Formula	Symmetry	Method	Remark	Energy of mixing ΔE_mix (reference states: AgCrSeTe and AgCrSTe, both in space group R3m) [meV/atom]
Ag3Cr3Se2STe3	Cm, No. 8	HSEsol	doubtful: it includes the strain energy of another functional's geometry	0.238